Calculations on Sn substituting for Ta in CuTa2O6 (Immm) (1 in 8) with EV93 (remark: doubtful: the moment doesn't fit the electron count, so bands are partly filled on this k-mesh) yield a calculated widest DOS gap near the Fermi level EF of 1.104 eV and a calculated HOMO-LUMO gap of 0.000 eV. Experiment gives undoped CuTa2O6 (phase not stated) a band gap of 2.4 eV.